Computed values

1. cubic Cu [Fm3̄m], freestanding 3.1-nm-thick (111)-oriented thin film, 15 atomic layers, with 9 N atoms/nm² adsorbed in an ordered layer on the top face, 300 K, current along [1-21]: r2SCAN (remark: not checked against measurements; the adsorbed layer is unstable against desorbing as molecules) ballistic-limit G/W 37.0 G₀/nm, ballistic conductance per unit cross-sectional area 0.925 ×10¹⁵ S/m², area-normalized ballistic conductance relative to bulk 0.820, electrical conductivity normalized to the bulk value for the same constant relaxation time 0.624, ballistic conductance relative to the clean film along the same crystal direction 0.851
2. cubic Rh [Fm3̄m], freestanding 0.44-nm-thick (111)-oriented thin film, 2 atomic layers, 300 K, current along [10-1]: PBEsol + non-self-consistent spin-orbit coupling on rescaled r2SCAN geometries (remark: not checked against measurements; the relaxation wasn't fully converged) ballistic-limit G/W 11.8 G₀/nm, ballistic conductance per unit cross-sectional area 2.09 ×10¹⁵ S/m², area-normalized ballistic conductance relative to bulk 0.916, electrical conductivity normalized to the bulk value for the same constant relaxation time 0.671
3. hexagonal Ru [P6₃/mmc], freestanding 0.41-nm-thick (112̄0)-oriented thin film, 3 atomic layers, 300 K, current along [1-100]: r2SCAN (remark: not checked against measurements; magnetic here, unlike the bulk, perhaps spuriously; functionals differ widely on its moments; very sensitive to the Fermi level) Sharvin conductance per unit width with EF shifted by -0.2 eV 3.35 G₀/nm, Sharvin conductance per unit width with EF shifted by -0.1 eV 3.30 G₀/nm, Sharvin conductance per unit width with EF shifted by +0.1 eV 5.24 G₀/nm, Sharvin conductance per unit width with EF shifted by +0.2 eV 6.60 G₀/nm
4. cubic CoSi [P2₁3], freestanding 0.66-nm-thick (100)-oriented thin film, 12 atomic layers, both faces Co/Si-terminated and cut 0.87 Å above the next Co/Si layer, with 5.2 O atoms/nm² adsorbed in an ordered layer on the top face, 300 K, current along the less conductive in-plane <100> axis: RPBE on rescaled r2SCAN geometries (remark: not checked against measurements) ballistic-limit G/W 1.56 G₀/nm, ballistic conductance per unit cross-sectional area 0.181 ×10¹⁵ S/m², area-normalized ballistic conductance relative to bulk 2.40, electrical conductivity normalized to the bulk value for the same constant relaxation time 2.04, G↑/(G↑ + G↓) in the ballistic limit (↑ = majority spin) 76 %